Relaxed structures from a DFT study of Si at the coincidence interface of Ir(111) with N-terminated wurtzite AlN(000-1)

They can include metastable forms and reference structures, such as a clean host or a free molecule. Learned potentials proposed many of the starting structures, and made any amorphous part.

A slab (Al36Ir69N36Si, net moment 1.8 μB), relaxed in r2SCAN with the first 30 atoms held:
142
Lattice="8.1561 4.7089 0 -8.1561 4.7089 0 0 0 34.36" pbc="T T F"
N -0.908 1.564 13.789
N -3.626 3.134 13.798
N 1.811 3.134 13.798
N -3.626 6.273 13.789
N 1.811 6.273 13.789
N -0.908 7.843 13.798
N -6.345 4.703 13.885
N -0.908 4.703 13.885
N 4.53 4.703 13.885
Al -2.703 1.592 14.441
Al 2.735 1.592 14.441
Al 0.014 3.104 14.441
Al -2.753 4.704 14.441
Al 2.684 4.704 14.441
Al 8.121 4.704 14.441
Al 0.016 6.301 14.441
Al -2.704 7.813 14.441
Al 2.733 7.813 14.441
Ir -2.273 2.333 16.893
Ir 3.165 2.333 16.893
Ir 0.44 2.362 16.893
Ir -6.345 4.703 16.882
Ir -3.609 4.707 16.893
Ir -0.908 4.703 16.882
Ir 1.828 4.707 16.893
Ir 4.53 4.703 16.882
Ir 7.265 4.707 16.893
Ir 0.446 7.042 16.893
Ir -2.278 7.071 16.893
Ir 3.159 7.071 16.893
Si 0.913 1.578 5.795
N 0.113 0.191 6.37
N 2.518 1.58 6.381
N 0.113 2.968 6.384
N 5.429 3.149 6.507
N 0.019 6.274 6.508
N 5.417 6.279 6.547
N 2.735 7.824 6.544
N -2.727 4.691 6.575
N 2.742 4.744 6.59
Al -0.929 7.803 6.845
Al -0.85 4.724 6.865
Al 4.545 4.724 6.902
Al -3.636 6.332 6.87
Al 1.824 6.295 6.907
Al -3.666 3.062 6.954
Al -1.089 1.56 7.122
Al 1.907 3.299 7.138
Al -6.255 4.541 7.114
N -0.902 4.66 8.811
N -3.666 6.255 8.822
N -0.883 7.884 8.823
N -3.619 3.144 8.927
N 4.529 4.704 8.916
N 1.813 6.272 8.929
N -0.895 1.563 8.965
N 1.809 3.128 8.972
N -6.35 4.713 8.952
Al 5.44 3.141 9.352
Al -2.718 4.698 9.409
Al -0.001 6.276 9.353
Al 5.409 6.268 9.442
Al 2.727 7.824 9.444
Al -0.01 3.142 9.49
Al 2.74 4.733 9.451
Al -5.434 6.264 9.49
Al -0.001 9.401 9.487
N -2.706 4.713 11.335
N -0.019 6.264 11.314
N -2.718 7.837 11.313
N -5.441 3.142 11.366
N -0.009 3.148 11.379
N 2.727 4.703 11.37
N -5.437 6.266 11.379
N 5.431 6.267 11.365
N 0.005 9.407 11.379
Al -0.915 1.563 11.902
Al -3.624 3.138 11.891
Al 1.816 3.141 11.907
Al -6.341 4.696 11.938
Al -0.91 4.717 11.927
Al 4.536 4.694 11.908
Al -3.613 6.277 11.894
Al 1.801 6.273 11.878
Al -0.914 7.83 11.89
Ir -0.91 1.563 19.11
Ir 1.82 1.558 19.092
Ir -4.997 3.912 19.091
Ir -2.269 3.93 19.093
Ir 0.44 3.912 19.091
Ir 3.168 3.93 19.093
Ir 5.877 3.912 19.091
Ir -3.628 6.272 19.11
Ir -0.898 6.267 19.093
Ir 1.809 6.272 19.11
Ir 4.539 6.267 19.092
Ir 0.45 8.639 19.093
Ir 0.455 0.785 21.32
Ir -3.628 3.134 21.294
Ir -0.915 3.139 21.311
Ir 1.81 3.134 21.294
Ir 4.522 3.139 21.311
Ir -4.988 5.48 21.31
Ir -2.264 5.494 21.32
Ir 0.45 5.479 21.31
Ir 3.174 5.494 21.32
Ir 5.887 5.48 21.31
Ir -0.909 7.843 21.294
Ir 1.804 7.848 21.311
Ir -2.268 2.353 23.531
Ir 0.455 2.353 23.541
Ir 3.169 2.353 23.531
Ir -6.343 4.703 23.516
Ir -3.63 4.702 23.541
Ir -0.906 4.703 23.516
Ir 1.808 4.701 23.541
Ir 4.532 4.703 23.516
Ir 7.245 4.702 23.541
Ir -2.264 7.062 23.541
Ir 0.451 7.061 23.531
Ir 3.174 7.062 23.541
Ir -0.896 1.562 25.747
Ir -2.29 3.899 25.748
Ir 3.147 3.899 25.748
Ir -3.615 6.271 25.747
Ir 1.823 6.271 25.747
Ir 0.429 8.608 25.748
Ir 1.819 1.592 25.752
Ir -4.964 3.908 25.774
Ir 0.474 3.908 25.774
Ir 5.911 3.908 25.773
Ir -0.899 6.301 25.751
Ir 4.538 6.301 25.752
Ir 0.525 0.725 27.828
Ir -2.192 5.436 27.828
Ir 3.246 5.434 27.828
Ir -1.001 3.127 27.857
Ir 4.438 3.126 27.858
Ir -5.007 5.585 27.863
Ir 0.431 5.585 27.863
Ir 5.869 5.584 27.863
Ir 1.718 7.836 27.857

A slab (Al36Ir69N36Si, net moment 5.9 μB), relaxed in r2SCAN with the first 30 atoms held:
142
Lattice="8.1561 4.7089 0 -8.1561 4.7089 0 0 0 34.36" pbc="T T F"
N -0.908 1.564 13.789
N -3.626 3.134 13.798
N 1.811 3.134 13.798
N -3.626 6.273 13.789
N 1.811 6.273 13.789
N -0.908 7.843 13.798
N -6.345 4.703 13.885
N -0.908 4.703 13.885
N 4.53 4.703 13.885
Al -2.703 1.592 14.441
Al 2.735 1.592 14.441
Al 0.014 3.104 14.441
Al -2.753 4.704 14.441
Al 2.684 4.704 14.441
Al 8.121 4.704 14.441
Al 0.016 6.301 14.441
Al -2.704 7.813 14.441
Al 2.733 7.813 14.441
Ir -2.273 2.333 16.893
Ir 3.165 2.333 16.893
Ir 0.44 2.362 16.893
Ir -6.345 4.703 16.882
Ir -3.609 4.707 16.893
Ir -0.908 4.703 16.882
Ir 1.828 4.707 16.893
Ir 4.53 4.703 16.882
Ir 7.265 4.707 16.893
Ir 0.446 7.042 16.893
Ir -2.278 7.071 16.893
Ir 3.159 7.071 16.893
N -2.717 1.569 6.5
N -5.436 6.278 6.5
N 0.001 6.278 6.5
N 0.001 3.136 6.635
N -2.719 4.707 6.635
N 2.718 4.707 6.635
N -2.717 7.845 6.635
N 2.72 7.845 6.635
N 0 9.416 6.635
Al -0.979 1.567 6.965
Al -3.588 3.074 6.964
Al 1.85 3.074 6.964
Al -6.307 4.77 6.957
Al -0.869 4.77 6.957
Al 4.568 4.77 6.957
Al -3.697 6.276 6.965
Al 1.74 6.276 6.965
Al -0.869 7.783 6.964
N -0.892 1.565 8.91
N -3.633 3.148 8.908
N 1.804 3.148 8.908
N -6.352 4.691 8.897
N -0.915 4.691 8.896
N 4.522 4.691 8.896
N -3.61 6.274 8.91
N 1.827 6.274 8.91
N -0.915 7.857 8.908
Al -5.441 6.271 9.41
Al -0.003 6.271 9.41
Al 5.434 6.271 9.41
Al -0.003 3.139 9.451
Al 5.435 3.139 9.451
Al -2.715 4.704 9.451
Al 2.722 4.704 9.451
Al 2.716 7.848 9.451
Al 0.003 9.413 9.451
N -5.443 6.267 11.341
N -0.006 6.267 11.341
N 5.431 6.267 11.341
N -5.442 3.143 11.362
N -0.005 3.143 11.362
N 5.432 3.143 11.362
N -2.711 4.703 11.362
N 2.727 4.703 11.362
N 0.008 9.412 11.362
Al -0.91 1.565 11.893
Al -3.625 3.132 11.898
Al 1.813 3.132 11.898
Al -6.344 4.706 11.927
Al -0.906 4.706 11.927
Al 4.531 4.706 11.927
Al -3.628 6.274 11.893
Al 1.809 6.274 11.893
Al -0.906 7.841 11.898
Ir -0.908 1.563 19.107
Ir 1.822 1.557 19.093
Ir -4.995 3.91 19.09
Ir -2.269 3.93 19.094
Ir 0.441 3.913 19.092
Ir 3.168 3.93 19.091
Ir 5.878 3.91 19.092
Ir -3.627 6.272 19.11
Ir -0.898 6.267 19.091
Ir 1.81 6.272 19.11
Ir 4.539 6.266 19.093
Ir 0.452 8.637 19.094
Ir 0.455 0.785 21.318
Ir -3.62 3.13 21.295
Ir -0.913 3.134 21.314
Ir 1.808 3.13 21.291
Ir 4.524 3.139 21.313
Ir -4.985 5.478 21.311
Ir -2.26 5.488 21.316
Ir 0.451 5.479 21.312
Ir 3.18 5.495 21.316
Ir 5.894 5.48 21.312
Ir -0.907 7.846 21.291
Ir 1.806 7.848 21.312
Ir -2.268 2.351 23.545
Ir 0.463 2.352 23.544
Ir 3.176 2.351 23.524
Ir -6.342 4.702 23.519
Ir -3.627 4.704 23.535
Ir -0.904 4.699 23.519
Ir 1.813 4.705 23.529
Ir 4.535 4.703 23.518
Ir 7.249 4.695 23.545
Ir -2.264 7.055 23.531
Ir 0.455 7.056 23.526
Ir 3.173 7.058 23.534
Ir 1.81 1.589 25.749
Ir 3.15 3.909 25.736
Ir -3.618 6.269 25.741
Ir -0.908 6.294 25.742
Ir 1.819 6.273 25.742
Ir -0.897 1.561 25.794
Ir -4.972 3.911 25.767
Ir -2.289 3.886 25.761
Ir 0.478 3.891 25.757
Ir 5.928 3.913 25.761
Ir 4.549 6.309 25.764
Ir 0.429 8.617 25.75
Ir 4.451 3.129 27.837
Ir -2.26 5.455 27.829
Ir 3.19 5.473 27.825
Ir 0.441 5.56 27.844
Ir 0.639 0.676 27.894
Ir -0.891 3.281 27.892
Ir 5.78 5.41 27.896
Ir -4.952 5.601 27.873
Ir 1.732 7.778 27.868
Si -0.862 1.549 29.44

A slab (Al36Ir68N36Si, net moment 1.9 μB), relaxed in r2SCAN with the first 30 atoms held:
141
Lattice="8.1561 4.7089 0 -8.1561 4.7089 0 0 0 34.36" pbc="T T F"
N -0.908 1.564 13.789
N -3.626 3.134 13.798
N 1.811 3.134 13.798
N -3.626 6.273 13.789
N 1.811 6.273 13.789
N -0.908 7.843 13.798
N -6.345 4.703 13.885
N -0.908 4.703 13.885
N 4.53 4.703 13.885
Al -2.703 1.592 14.441
Al 2.735 1.592 14.441
Al 0.014 3.104 14.441
Al -2.753 4.704 14.441
Al 2.684 4.704 14.441
Al 8.121 4.704 14.441
Al 0.016 6.301 14.441
Al -2.704 7.813 14.441
Al 2.733 7.813 14.441
Ir -2.273 2.333 16.893
Ir 3.165 2.333 16.893
Ir 0.44 2.362 16.893
Ir -6.345 4.703 16.882
Ir -3.609 4.707 16.893
Ir -0.908 4.703 16.882
Ir 1.828 4.707 16.893
Ir 4.53 4.703 16.882
Ir 7.265 4.707 16.893
Ir 0.446 7.042 16.893
Ir -2.278 7.071 16.893
Ir 3.159 7.071 16.893
Si -1.814 3.131 5.794
N -2.616 1.743 6.382
N -0.211 3.131 6.378
N -2.616 4.52 6.376
N 2.709 4.717 6.54
N -5.446 6.26 6.527
N -2.703 7.842 6.533
N 0.015 6.301 6.562
N 2.687 7.842 6.569
N 0.014 9.385 6.572
Al 1.825 3.126 6.862
Al -6.355 4.683 6.916
Al 4.528 4.692 6.859
Al -3.638 6.287 6.86
Al 1.793 6.302 6.928
Al -0.879 7.84 6.924
Al -0.816 1.406 7.13
Al -3.808 3.134 7.128
Al -0.816 4.864 7.118
N 1.767 3.137 8.825
N 4.551 4.743 8.816
N -3.603 6.236 8.826
N -6.344 4.706 8.917
N 1.813 6.27 8.931
N -0.91 7.843 8.929
N -0.912 1.573 8.97
N -3.616 3.134 8.968
N -0.913 4.695 8.955
Al 2.72 4.705 9.375
Al -5.441 6.269 9.365
Al 0.01 6.293 9.446
Al -2.719 7.846 9.37
Al 2.687 7.847 9.445
Al 0.018 9.387 9.446
Al 0.005 3.14 9.49
Al -2.719 4.712 9.489
Al 5.429 6.263 9.491
N 2.719 1.569 11.319
N 5.42 3.142 11.321
N 2.732 4.692 11.323
N -5.443 3.142 11.367
N 0.001 3.142 11.38
N -2.714 4.708 11.38
N -0.006 6.266 11.367
N 5.428 6.261 11.38
N 0.008 9.411 11.367
Al -0.903 1.558 11.902
Al -3.634 3.134 11.907
Al 1.825 3.134 11.895
Al -6.34 4.712 11.91
Al -0.904 4.71 11.938
Al 4.523 4.691 11.923
Al -3.633 6.285 11.889
Al 1.815 6.266 11.881
Al -0.916 7.843 11.886
Ir -0.91 1.561 19.107
Ir 1.821 1.556 19.094
Ir -4.996 3.912 19.091
Ir -2.269 3.929 19.088
Ir 0.439 3.91 19.088
Ir 3.167 3.931 19.092
Ir 5.876 3.913 19.095
Ir -3.628 6.274 19.109
Ir -0.899 6.268 19.094
Ir 1.809 6.274 19.108
Ir 4.537 6.265 19.095
Ir 0.451 8.639 19.095
Ir 0.459 0.792 21.315
Ir -3.626 3.13 21.296
Ir -0.915 3.139 21.308
Ir 1.809 3.13 21.296
Ir 4.516 3.139 21.313
Ir -4.978 5.475 21.322
Ir -2.261 5.484 21.306
Ir 0.451 5.473 21.306
Ir 3.168 5.488 21.322
Ir 5.887 5.487 21.315
Ir 1.809 7.848 21.313
Ir -0.909 7.852 21.294
Ir 0.452 2.351 23.549
Ir 3.162 2.354 23.542
Ir -6.347 4.703 23.518
Ir -3.631 4.703 23.534
Ir -0.908 4.699 23.514
Ir 1.815 4.704 23.533
Ir 4.532 4.703 23.519
Ir 7.247 4.699 23.525
Ir -2.27 7.057 23.522
Ir 0.458 7.059 23.522
Ir 3.18 7.061 23.543
Ir -2.265 2.353 23.553
Ir 5.907 3.911 25.705
Ir -3.655 6.258 25.733
Ir -0.906 6.286 25.694
Ir 1.845 6.258 25.734
Ir 0.431 8.618 25.705
Ir -0.906 1.607 25.771
Ir 1.781 1.632 25.808
Ir -4.95 3.924 25.774
Ir -2.258 3.925 25.764
Ir 0.439 3.926 25.761
Ir 3.132 3.921 25.771
Ir 4.561 6.341 25.811
Ir 0.42 0.591 27.824
Ir 4.623 3.108 27.835
Ir 5.923 5.298 27.826
Ir -5.032 5.485 27.834
Ir 3.213 5.474 27.834
Ir -2.162 5.671 27.838
Ir 0.348 5.676 27.839
Ir 1.72 7.818 27.834

A slab (Al36Ir68N36Si, net moment 1.8 μB), relaxed in r2SCAN with the first 30 atoms held:
141
Lattice="8.1561 4.7089 0 -8.1561 4.7089 0 0 0 34.36" pbc="T T F"
N -0.908 1.564 13.789
N -3.626 3.134 13.798
N 1.811 3.134 13.798
N -3.626 6.273 13.789
N 1.811 6.273 13.789
N -0.908 7.843 13.798
N -6.345 4.703 13.885
N -0.908 4.703 13.885
N 4.53 4.703 13.885
Al -2.703 1.592 14.441
Al 2.735 1.592 14.441
Al 0.014 3.104 14.441
Al -2.753 4.704 14.441
Al 2.684 4.704 14.441
Al 8.121 4.704 14.441
Al 0.016 6.301 14.441
Al -2.704 7.813 14.441
Al 2.733 7.813 14.441
Ir -2.273 2.333 16.893
Ir 3.165 2.333 16.893
Ir 0.44 2.362 16.893
Ir -6.345 4.703 16.882
Ir -3.609 4.707 16.893
Ir -0.908 4.703 16.882
Ir 1.828 4.707 16.893
Ir 4.53 4.703 16.882
Ir 7.265 4.707 16.893
Ir 0.446 7.042 16.893
Ir -2.278 7.071 16.893
Ir 3.159 7.071 16.893
Si -1.806 6.287 5.795
N -2.606 4.9 6.37
N -0.201 6.289 6.381
N -2.605 7.677 6.383
N -2.699 1.565 6.507
N 2.698 1.569 6.548
N -5.446 3.149 6.506
N 0.017 3.115 6.545
N 0.023 0.035 6.591
N 2.711 4.691 6.576
Al -3.648 3.094 6.845
Al -0.895 1.587 6.907
Al -6.329 4.724 6.903
Al 4.588 4.724 6.866
Al 1.802 6.332 6.871
Al 1.771 3.061 6.955
Al -0.817 4.541 7.113
Al -3.808 6.269 7.122
Al -0.812 8.007 7.138
N -3.601 3.174 8.823
N 4.536 4.659 8.812
N 1.772 6.255 8.822
N -0.905 1.563 8.929
N 1.818 3.144 8.927
N -6.346 4.703 8.916
N -0.913 4.713 8.952
N -3.614 6.272 8.965
N -0.91 7.837 8.973
Al 2.691 1.558 9.442
Al -5.435 3.141 9.352
Al 0.008 3.115 9.443
Al 2.72 4.698 9.41
Al 5.436 6.275 9.353
Al 0.021 0.024 9.452
Al 5.428 3.141 9.491
Al -2.72 4.692 9.487
Al 0.003 6.264 9.49
N 2.732 4.713 11.335
N 5.419 6.264 11.314
N 2.719 7.837 11.313
N -0.004 3.142 11.365
N 5.429 3.148 11.379
N -8.148 4.703 11.371
N -2.713 4.698 11.38
N -5.444 6.266 11.365
N 0.001 6.265 11.379
Al -0.917 1.564 11.878
Al -3.633 3.12 11.89
Al 1.813 3.137 11.892
Al -6.339 4.694 11.908
Al -0.904 4.696 11.938
Al 4.527 4.717 11.927
Al -3.633 6.272 11.902
Al 1.824 6.277 11.894
Al -0.903 7.85 11.907
Ir -0.907 1.563 19.109
Ir 1.82 1.556 19.095
Ir -4.999 3.911 19.094
Ir -2.27 3.932 19.089
Ir 0.441 3.912 19.093
Ir 3.17 3.931 19.095
Ir 5.878 3.914 19.094
Ir -3.63 6.274 19.106
Ir -0.899 6.267 19.088
Ir 1.811 6.271 19.108
Ir 4.54 6.267 19.092
Ir 0.45 8.638 19.092
Ir 0.456 0.778 21.313
Ir -3.628 3.137 21.296
Ir -0.921 3.143 21.306
Ir 1.819 3.13 21.294
Ir 4.531 3.137 21.315
Ir -4.979 5.476 21.315
Ir -2.26 5.493 21.308
Ir 0.446 5.486 21.306
Ir 3.181 5.498 21.313
Ir 5.89 5.491 21.322
Ir -0.911 7.844 21.296
Ir 1.797 7.843 21.321
Ir -2.267 2.347 23.534
Ir 0.452 2.346 23.522
Ir 3.168 2.354 23.525
Ir -6.344 4.707 23.518
Ir -0.911 4.707 23.514
Ir 1.813 4.709 23.522
Ir 4.529 4.703 23.519
Ir 7.247 4.695 23.543
Ir -2.263 7.057 23.55
Ir 0.455 7.064 23.535
Ir 3.18 7.065 23.541
Ir -3.623 4.704 23.552
Ir -0.933 1.548 25.733
Ir 1.814 1.585 25.705
Ir 0.465 3.916 25.694
Ir 3.155 3.907 25.705
Ir 1.816 6.312 25.734
Ir -4.909 3.914 25.809
Ir -2.255 3.925 25.762
Ir 5.934 3.862 25.81
Ir -3.587 6.256 25.771
Ir -0.907 6.261 25.763
Ir 4.553 6.303 25.772
Ir 0.436 8.595 25.773
Ir 0.478 0.874 27.835
Ir -0.694 3.133 27.838
Ir 4.351 3.204 27.825
Ir 0.562 5.306 27.839
Ir 3.104 5.423 27.834
Ir 5.862 5.458 27.835
Ir -5.131 5.615 27.825
Ir 1.829 7.889 27.834

A slab (Al36Ir68N36Si, net moment 5.9 μB), relaxed in r2SCAN with the first 30 atoms held:
141
Lattice="8.1561 4.7089 0 -8.1561 4.7089 0 0 0 34.36" pbc="T T F"
N -0.908 1.564 13.789
N -3.626 3.134 13.798
N 1.811 3.134 13.798
N -3.626 6.273 13.789
N 1.811 6.273 13.789
N -0.908 7.843 13.798
N -6.345 4.703 13.885
N -0.908 4.703 13.885
N 4.53 4.703 13.885
Al -2.703 1.592 14.441
Al 2.735 1.592 14.441
Al 0.014 3.104 14.441
Al -2.753 4.704 14.441
Al 2.684 4.704 14.441
Al 8.121 4.704 14.441
Al 0.016 6.301 14.441
Al -2.704 7.813 14.441
Al 2.733 7.813 14.441
Ir -2.273 2.333 16.893
Ir 3.165 2.333 16.893
Ir 0.44 2.362 16.893
Ir -6.345 4.703 16.882
Ir -3.609 4.707 16.893
Ir -0.908 4.703 16.882
Ir 1.828 4.707 16.893
Ir 4.53 4.703 16.882
Ir 7.265 4.707 16.893
Ir 0.446 7.042 16.893
Ir -2.278 7.071 16.893
Ir 3.159 7.071 16.893
N -2.717 1.568 6.5
N -5.436 6.277 6.5
N 0.001 6.277 6.5
N 0.001 3.136 6.635
N -2.719 4.707 6.635
N 2.718 4.707 6.635
N -2.718 7.845 6.635
N 2.72 7.845 6.635
N 0 9.415 6.635
Al -0.979 1.567 6.965
Al -3.588 3.074 6.965
Al 1.849 3.074 6.965
Al -6.307 4.769 6.957
Al -0.869 4.769 6.957
Al 4.568 4.769 6.956
Al -3.697 6.276 6.966
Al 1.74 6.276 6.966
Al -0.869 7.782 6.965
N -0.892 1.565 8.91
N -3.634 3.148 8.908
N 1.804 3.148 8.908
N -6.352 4.691 8.896
N -0.915 4.691 8.896
N 4.522 4.691 8.896
N -3.61 6.274 8.91
N 1.827 6.274 8.91
N -0.915 7.857 8.908
Al -5.441 6.27 9.41
Al -0.004 6.271 9.41
Al 5.434 6.271 9.41
Al -0.003 3.139 9.451
Al 5.435 3.139 9.451
Al -2.715 4.704 9.451
Al 2.722 4.704 9.451
Al 2.716 7.848 9.451
Al 0.004 9.413 9.451
N -5.443 6.266 11.341
N -0.006 6.267 11.341
N 5.431 6.267 11.34
N -5.442 3.142 11.362
N -0.005 3.142 11.362
N 5.432 3.142 11.362
N -2.711 4.703 11.362
N 2.726 4.703 11.362
N 0.008 9.412 11.362
Al -0.91 1.565 11.893
Al -3.625 3.132 11.898
Al 1.812 3.132 11.898
Al -6.343 4.706 11.927
Al -0.906 4.706 11.926
Al 4.531 4.706 11.927
Al -3.628 6.274 11.893
Al 1.809 6.274 11.893
Al -0.906 7.841 11.898
Ir -0.909 1.564 19.108
Ir 1.82 1.558 19.096
Ir -4.999 3.913 19.087
Ir -2.27 3.932 19.099
Ir 0.441 3.911 19.091
Ir 3.167 3.929 19.092
Ir 5.879 3.912 19.09
Ir -3.629 6.272 19.107
Ir -0.898 6.264 19.087
Ir 1.808 6.271 19.109
Ir 4.538 6.266 19.092
Ir 0.451 8.638 19.095
Ir 0.451 0.781 21.317
Ir -3.627 3.132 21.295
Ir -0.918 3.138 21.311
Ir 1.805 3.131 21.299
Ir 4.525 3.141 21.303
Ir -4.985 5.478 21.314
Ir -2.264 5.496 21.322
Ir 0.447 5.481 21.316
Ir 3.175 5.492 21.317
Ir 5.888 5.478 21.313
Ir -0.91 7.839 21.29
Ir 1.803 7.848 21.309
Ir -2.268 2.353 23.538
Ir 0.462 2.356 23.528
Ir 3.175 2.353 23.529
Ir -6.349 4.71 23.518
Ir -3.63 4.697 23.546
Ir -0.906 4.698 23.523
Ir 1.805 4.708 23.546
Ir 4.531 4.701 23.511
Ir -2.263 7.054 23.523
Ir 0.444 7.06 23.536
Ir 3.148 7.075 23.502
Ir 7.242 4.698 23.556
Ir -0.91 1.552 25.719
Ir 1.827 1.592 25.727
Ir 3.156 3.905 25.724
Ir -3.597 6.264 25.742
Ir 4.519 6.288 25.717
Ir -4.973 3.904 25.772
Ir -2.282 3.892 25.78
Ir 0.46 3.897 25.773
Ir 5.916 3.935 25.811
Ir -0.919 6.31 25.76
Ir 1.829 6.287 25.765
Ir 0.43 8.601 25.771
Si 5.709 5.678 27.734
Ir -2.175 5.435 27.833
Ir 3.218 5.41 27.848
Ir 0.63 0.867 27.853
Ir -0.87 2.982 27.896
Ir 4.4 3.136 27.867
Ir 0.411 5.519 27.855
Ir -5.002 5.609 27.853
Ir 1.747 7.84 27.864

A slab (Al36Ir68N36Si, net moment 5.9 μB), relaxed in r2SCAN with the first 30 atoms held:
141
Lattice="8.1561 4.7089 0 -8.1561 4.7089 0 0 0 34.36" pbc="T T F"
N -0.908 1.564 13.789
N -3.626 3.134 13.798
N 1.811 3.134 13.798
N -3.626 6.273 13.789
N 1.811 6.273 13.789
N -0.908 7.843 13.798
N -6.345 4.703 13.885
N -0.908 4.703 13.885
N 4.53 4.703 13.885
Al -2.703 1.592 14.441
Al 2.735 1.592 14.441
Al 0.014 3.104 14.441
Al -2.753 4.704 14.441
Al 2.684 4.704 14.441
Al 8.121 4.704 14.441
Al 0.016 6.301 14.441
Al -2.704 7.813 14.441
Al 2.733 7.813 14.441
Ir -2.273 2.333 16.893
Ir 3.165 2.333 16.893
Ir 0.44 2.362 16.893
Ir -6.345 4.703 16.882
Ir -3.609 4.707 16.893
Ir -0.908 4.703 16.882
Ir 1.828 4.707 16.893
Ir 4.53 4.703 16.882
Ir 7.265 4.707 16.893
Ir 0.446 7.042 16.893
Ir -2.278 7.071 16.893
Ir 3.159 7.071 16.893
N -2.717 1.568 6.5
N -5.436 6.277 6.5
N 0.001 6.277 6.5
N 0.001 3.136 6.635
N -2.719 4.707 6.635
N 2.718 4.707 6.635
N -2.718 7.845 6.635
N 2.719 7.845 6.635
N -0.001 9.416 6.635
Al -0.979 1.567 6.966
Al -3.588 3.074 6.965
Al 1.849 3.074 6.965
Al -6.307 4.77 6.957
Al -0.87 4.77 6.956
Al 4.568 4.77 6.957
Al -3.697 6.276 6.966
Al 1.74 6.276 6.966
Al -0.87 7.783 6.965
N -0.892 1.565 8.91
N -3.633 3.148 8.908
N 1.804 3.148 8.908
N -6.352 4.691 8.896
N -0.915 4.691 8.896
N 4.522 4.691 8.896
N -3.61 6.274 8.91
N 1.827 6.274 8.91
N -0.915 7.857 8.908
Al -5.441 6.271 9.41
Al -0.003 6.271 9.41
Al 5.434 6.271 9.41
Al -0.003 3.139 9.451
Al 5.435 3.139 9.451
Al -2.715 4.704 9.451
Al 2.722 4.704 9.451
Al 2.716 7.848 9.451
Al 0.004 9.413 9.451
N -5.443 6.267 11.341
N -0.006 6.267 11.341
N 5.431 6.267 11.341
N -5.442 3.142 11.362
N -0.005 3.142 11.362
N 5.433 3.142 11.362
N -2.711 4.703 11.362
N 2.727 4.703 11.362
N 0.008 9.412 11.362
Al -0.91 1.565 11.893
Al -3.625 3.132 11.898
Al 1.813 3.132 11.898
Al -6.343 4.706 11.927
Al -0.906 4.706 11.927
Al 4.531 4.706 11.926
Al -3.628 6.274 11.893
Al 1.809 6.274 11.893
Al -0.906 7.841 11.898
Ir -0.907 1.565 19.108
Ir 1.821 1.559 19.094
Ir -4.998 3.911 19.095
Ir -2.269 3.931 19.093
Ir 0.443 3.912 19.091
Ir 3.169 3.93 19.094
Ir 5.88 3.915 19.096
Ir -3.627 6.274 19.109
Ir -0.898 6.268 19.092
Ir 1.811 6.272 19.108
Ir 4.54 6.265 19.087
Ir 0.453 8.641 19.088
Ir 0.459 0.782 21.317
Ir -3.624 3.135 21.295
Ir -0.916 3.143 21.31
Ir 1.819 3.132 21.298
Ir 4.531 3.137 21.314
Ir -4.978 5.478 21.313
Ir -2.259 5.494 21.316
Ir 0.45 5.484 21.309
Ir 3.182 5.497 21.317
Ir 5.89 5.484 21.312
Ir -0.905 7.844 21.294
Ir 1.804 7.849 21.312
Ir -2.265 2.333 23.508
Ir 0.455 2.349 23.535
Ir 3.168 2.357 23.525
Ir -6.338 4.709 23.52
Ir -0.904 4.706 23.515
Ir 1.814 4.708 23.532
Ir 4.531 4.7 23.52
Ir 7.254 4.7 23.542
Ir 0.47 7.072 23.509
Ir 3.182 7.062 23.543
Ir -3.622 4.7 23.553
Ir -2.255 7.061 23.553
Ir 1.822 1.591 25.736
Ir 0.476 3.913 25.722
Ir 3.158 3.906 25.733
Ir -3.602 6.267 25.736
Ir -0.929 1.567 25.755
Ir -4.955 3.904 25.788
Ir -2.277 3.918 25.766
Ir 5.922 3.912 25.788
Ir -0.907 6.291 25.768
Ir 1.805 6.303 25.754
Ir 4.546 6.309 25.769
Ir 0.433 8.606 25.768
Si -2.158 5.42 27.721
Ir 0.511 0.844 27.84
Ir 3.142 5.404 27.839
Ir 5.831 5.498 27.846
Ir 1.777 7.906 27.843
Ir 4.386 3.14 27.863
Ir -0.786 3.158 27.863
Ir 0.503 5.385 27.865
Ir -5.045 5.624 27.865
